Calculated properties

Within HSE06, Rb4F3Br in Pmmm is found to have a V/N of 28.5 Å³/atom.
Within r2SCAN, W₂Ca₆N₆O in R-3 (under 6 GPa pressure) is found to have a V/N of 15.3 Å³/atom.
ZrCuP₂ in P4/nmm (under 3 GPa pressure) was studied in PET-OMat-S (machine-learned potential), where its V/N equals 14.7 Å³/atom.
In₇GaAs₄Bi₄ in Pm (ε_[010] = -1%, uniaxial) was studied in PBEsol, where its V/N equals 32.0 Å³/atom.